SiGe4C3 (space group I-42m), +4.5% biaxial strain in the (100) plane, other dimensions held by SCAN+rVV10 => energy difference ΔE with respect to the unstrained lattice 56.73 meV per atom, mean in-plane stress σ_∥ (positive = tensile) 12.90 GPa
VBaAsO6 (space group No. 162) by PBEsol => configurational energy (P312 ordering taken as zero) -20.46 meV per atom, directionally averaged hole effective mass (harmonic mean) 1.308 m_e
GaTa2C (space group No. 166) by r2SCAN => D(E) averaged from about 0.2 eV below to about 0.2 eV above E_F 0.441 states/eV per atom, average Fermi velocity 5.312 10⁵ m/s, Hill shear modulus 61.81 GPa, Young's modulus (Voigt–Reuss–Hill average) 167.8 GPa, elastic constant C11 335.7 GPa, elastic constant C12 121.1 GPa
La4Al3Ga (space group C2/m) by HSE06 => mean atomic volume 26 Å3/atom
ordered Zn0.375Hg0.625S (space group No. 6) by PBEsol => mean atomic volume 23 Å3/atom
CuAu3Re (space group No. 15), -3% biaxial strain parallel to (100), zero out-of-plane strain by PBEsol => magnetization M 0.0 μB per atom
Ti3SiC (space group No. 221) by HSE06 => D(E) averaged from about 0.2 eV below to about 0.2 eV above E_F 0.589 states/eV per atom
Al4Pt2Mo2Nb (space group No. 21), pressure: 4 GPa by HSE03 => mean atomic volume 15 Å3/atom